First-principles data

the LaNi2In2(112) surface in I4/mmm (spin polarization neglected) was studied in r2SCAN+rVV10, where its WF equals 3.91 eV.
Within r²SCAN, AgCdInS3 in Cc (spin polarization neglected) is found to have a heat of formation of -0.64 eV/atom.
Within HSE06, ThSnN in P4/nmm is found to have a magnetization M of 0.00 μB per atom.
Lu2ZrO5 in Cmcm was studied in G0W0 with spin-orbit coupling, where its calculated VBM–CBM gap equals 6.10 eV.